Computed values

crystal & symmetry & method & remark & mixing energy relative to PbGe$_{2}$ and PbSi$_{2}$ in the P$\bar{6}$m2 structure [meV atom⁻¹] \\
\hline
ordered PbSi$_{1.5}$Ge$_{0.5}$ & P$\bar{6}$m2 & PBEsol & doubtful: it includes the strain energy of another functional's geometry & 15.23 \\